Calculated properties

r2SCAN+rVV10//rev-vdW-DF2 gives the decomposition of adsorbed CH₃O to adsorbed CH₃ and adsorbed O on silicon-terminated HfSi(210) (indexed with b < c < a) (remark: the same calculation in rev-vdW-DF2 missed its lab check; a structure isn't fully relaxed) a transition-state energy relative to the adsorbed reactant of 1.29 eV.
ωB97X-D3(BJ) gives the product complex of the gas-phase ligand exchange Ti(N(CH3)2)4 + Al(CH3)2Cl → Ti(N(CH3)2)3Cl + Al(N(CH3)2)(CH3)2 (singlet) an entropy difference ΔS vs. free reactants (298 K, 1 bar) of -243.5 J/(mol K), an additional inter-reactant N–Al bond distance of 1.94 Å, a Mayer bond order for the additional inter-reactant N-Al bond of 0.58 and a Hirshfeld partial charge summed over the first reactant's atoms of 0.30 e.
PBEsol on HSE06 geometries gives Ti on Hf's site in HfO2 (Pca21) (charge +2, spin 1, about C1 symmetry, nucleus: Hf with 7 O at 2.09 to 2.21 Å, 2.17 Å from the atom with the most spin) (remark: hardly checked against measurements for such a metal; a lower, rearranged state exists; the electron may be partly the host's own; the isotropic part lacks core polarization) an A_iso(¹⁷⁷Hf) of -7.33 MHz and a ¹⁷⁷Hf anisotropic hyperfine parameter b (A∥ = a + 2b) of -0.28 MHz.
RPBE//rev-vdW-DF2 predicts that the reaction Mo(PhMe)2* → Mo(cyclo[C(CH2)CHCHCHCHCH])(PhMe)* + H* on Mo(110) precovered with 9.1 H per nm² (surface cell area 1.75 nm²) (remark: the reactant is unbound in this method, so this means little) has a transition-state energy relative to the adsorbed reactant of 0.30 eV.
HSE06 predicts that a nickel interstitial complexed with substitutional selenium (Niᵢ–Se(Si)) in diamond cubic silicon (charge +1, spin 1/2, about Cs symmetry, nucleus: Si with 3 Si at 2.33 to 2.34 Å and 1 Se at 2.49 Å, with the most spin) (remark: probably depends on the cell's size; the isotropic part lacks core polarization) has a ²⁹Si HFC A_xx (principal value of smallest magnitude) of -14.1 MHz, a middle principal silicon-29 HFC value by magnitude of -14.6 MHz and a largest-magnitude principal value of the ²⁹Si hyperfine tensor of -59.7 MHz.
r2SCAN+rVV10 predicts that one Ar atom in LaAlO₃ (amorphous) (at one cell's bottleneck, in a ring of 4 Al, 2 La and 6 O atoms, centred 1.13 Å from the nearest atom of the undisturbed glass, closest contact Ar to O 2.59 Å, at the transition state) (remark: a learned potential made the glass; bonds of the glass change) has a net atomic charge on Ar (Bader) of -0.05 e, a greatest distance moved by any atom of the glass of 2.07 Å, an energy cost of deforming the glass of 2.53 eV and a residual strain energy after gas removal of 0.80 eV.
B3LYP-D4/C-PCM predicts that the first intermediate in the aqueous cleavage of the Si-N bond of SiF3-N(SiH3)2 (a cluster model of silicon nitride) by HF (4 further explicit waters, etchant at 1 mol/L, associative path; at this point: adduct) has an internuclear distance of the scissile Si–N bond to the leaving group of 1.730 Å.
LAK on r2SCAN geometries predicts that a Ga atom (bonded to 5 O; 3.96 Å from the defect) at an O vacancy (charge 0; the missing O was bonded to 4 Zn; nearest metals Zn at 1.8 Å, Zn at 1.8 Å, Zn at 1.9 Å, Zn at 3.0 Å and Ga at 3.3 Å) in amorphous gallium-zinc oxide (1:1 Ga:Zn) (remark: such values missed their lab check; a learned potential made the glass) has a ⁷¹Ga quadrupole coupling C_Q (eQV_zz/h) of 25.0 MHz.
PBEsol on r2SCAN geometries predicts that hafnium vacancy diffusion in hafnium carbide (Fm3̄m) (self-diffusion, rich conditions limited only by precipitation of the pure elements or spontaneous vacancies, not by secondary compounds) (remark: the same calculation in r2SCAN missed its lab check; a lower path may be missing; diffusion in real samples may be far faster) has an activation energy of diffusion with equilibrium vacancies, Hf-rich of 13.04 eV and an activation energy of diffusion with equilibrium vacancies, C-rich of 11.83 eV.
r²SCAN gives Zn on Al's site next to interstitial H in alpha-Al2O3 (R-3c) (net spin 0 μB at charge 0 and 1 μB at charge -1, in a metastable form at charge -1) (remark: one charge is never the lowest (negative U); one vibration describes it poorly; from an extrapolated curve; such values missed their lab check) a Huang-Rhys parameter for charge state -1, from the relaxed geometry of charge state 0 of 64.
PBE0-D3(BJ)/SMD//B3LYP-D4 gives the solution-phase reaction H₂O₂ + AlCl₂(NH₂)(H₂O) → AlCl₂(ONH₂)(H₂O) + H₂O (solvent: water) (pure water as a continuum only, non-dissociated solutes at 1 mol/L) (remark: checked against only a few measurements) a Δ_rG(25 °C) of -93.2 kJ mol⁻¹.
PBEsol predicts that B-steps, running along a close-packed direction with triangular microfacets, on the (111) surface of cobalt (Fm3̄m) (no reconstruction, monolayer-high, from the (553) vicinal surface with 9.2 Å wide terraces) (remark: such dipoles came out smaller than the few measured ones) has an electric dipole moment of one repeat length of step (positive for work function change ΔΦ < 0) of 0.225 D.
RPBE on r2SCAN geometries gives Mg substituting for W in amorphous W₃₉Si₂₃N₃₈ (site-averaged) (remark: not checked against measurements; a learned potential made the glass; only 2 sites gave a value; sites were chosen for an easy hop of the host's atom) an excess activation energy of vacancy-mediated hopping over W's own (hop barrier difference less vacancy binding) of -0.76 eV.
LAK on r2SCAN geometries gives an In atom (bonded to 6 O at 2.05 to 2.45 Å) in amorphous phase of In-Ga-Zn-O with 1:3:2 cation stoichiometry (quenched, defect-free, sample ID 8) (remark: such values missed their lab check, which had only other elements; a learned potential made the glass) a ¹¹⁵In NQCC (C_Q) of 252 MHz.
G0W0 from r2SCAN + r2SCAN relaxation energies predicts that a barium-for-gallium substitution (BaGa) in zinc-blende gallium phosphide (F4̄3m) (remark: not converged with the cell's size; not checked against measurements) has a (1+/0) thermodynamic transition level above the valence band edge of 0.60 eV and a (0/1-) thermodynamic transition level above the valence band edge of 1.17 eV.
PBEsol + defect scattering theory predicts that interstitial O next to a vacancy of Ta in Ta2Si (I4/mcm) (remark: not checked against measurements; spin-orbit coupling would change it) has an orientationally averaged specific residual resistivity (dilute limit) of 73.0 μΩ cm per at.%.
RPBE ΔSCF on r2SCAN+rVV10 geometries gives a C atom (in CH3; bonded to 3 H, and to Ru of the surface) of the adsorbed product of the step InMe3 → InMe2* + Me* on Ru(0001)-(2×2) with 0.25 ML of O in hcp sites (surface concentration Γ = 0.99 nm⁻²) (remark: not checked against measurements; the product may have lower forms) a ΔBE(C 1s) vs. C bonded to 3 H and In in InMe3(g) (adsorbate-free surface work function added) of -1.07 eV.
HSE06 on r2SCAN geometries gives a Zn atom (bonded to 3 O and 1 H; to 5 O without the defect; 1.73 Å from the defect) at an O vacancy holding one H (charge -1; as H on metal; the missing O was bonded to 1 Ga and 3 Zn; nearest metals Zn at 1.9 Å, Zn at 2.0 Å, Ga at 2.1 Å, Zn at 2.7 Å and Ga at 2.8 Å) in amorphous phase of In-Ga-Zn-O with 1:3:6 cation stoichiometry (remark: such values missed their lab check; a learned potential made the glass; metals trap two of the electrons, and in HSE06 such forms are almost never as stable as charge +1) an electric quadrupole interaction constant C_Q(⁶⁷Zn) of -21.9 MHz.
LDA on r2SCAN+rVV10 geometries predicts that a free-standing (101) film of 8 cation layers cut from polar orthorhombic (Pca21) ZrO2 (polar axis c, with 1 × (F⁻ added on the positive face and O replaced by F on the negative face) per 37 Å² cell) (remark: not checked against measurements; the bare film is only metastable) has a ΔE_rxn per surface charge pair for bare slab + HF → modified slab + H₂O of -4.028 eV.
optB88-vdW//rev-vdW-DF2 gives Al(C2H5)2(EtCp) adsorbed on Al-terminated Ni2Al3(10-11) (remark: the same calculation in rev-vdW-DF2 missed its lab check; an adsorbate's ring lies on the surface, and has nearly left its metal) a chemisorption or physisorption energy (negative if bound) of -2.19 eV and a formation energy E_f with respect to solid aluminum and gaseous CH₄ and H₂ of 7.31 eV.
HSE06 predicts that a gallium vacancy near the interface of Si₃N₄ with the two polar faces of Al₀.₂₅Ga₀.₇₅N (3.9 Å into Al₀.₂₅Ga₀.₇₅N from interface 2, N-face Al₀.₂₅Ga₀.₇₅N (0001̄) / Si₃N₄, 4-fold N coordination) (remark: one site in one model; the defect moves or rebonds away from this site; this method missed its lab check) has an isotropic 14N hyperfine splitting constant of the atom bearing the most spin density, in the -2 charge state of 32.8 MHz.
LAK with a full core hole on r2SCAN geometries predicts that an O atom (neighbours In at 2.03 Å (which has 5 O), In at 2.13 Å (5 O), In at 2.20 Å (6 O); 2.76 Å from the defect) at an O vacancy (charge +2; the missing O was bonded to 1 In and 1 Ga; nearest metals In at 2.3 Å, Zn at 2.9 Å, Ga at 3.1 Å, In at 3.2 Å and In at 3.3 Å) in a-InGaZnO₄ model prepared by cooling at 3 K/ps (remark: such values missed their lab check; a learned potential made the glass; includes a lasting rearrangement of the glass) has an O K-edge XAS onset shift vs. the same atom in the defect-free structure of -1.60 eV and an O K-edge absorption centroid shift relative to the same atom without the defect of -0.15 eV.
r²SCAN predicts that an O atom (bonded to 1 In and 2 Ga; 3.89 Å from the defect) at an O vacancy with one H 3.7 Å away (charge -1; as H on metal; the missing O was bonded to 2 In and 1 Ga; the metals nearest to the vacant site are In at 2.0 Å, In at 2.0 Å, In at 3.4 Å, In at 3.4 Å and In at 3.5 Å) in amorphous indium-gallium oxide (3:1 In:Ga) (remark: such values missed their lab check; a learned potential made the glass; metals trap two of the electrons, and in HSE06 such forms are almost never as stable as charge +1) has a nuclear quadrupole coupling constant C_Q of ¹⁷O of 5.00 MHz and a quadrupolar asymmetry parameter η_Q of 0.87.
HSE06 gives a gadolinium-for-beryllium substitution (GdBe) in wurtzite beryllium oxide (remark: the carriers may be the host's own; this method missed its lab check on levels) an emission linewidth at room temperature for hole capture by the 0 charge state of 0.80 eV.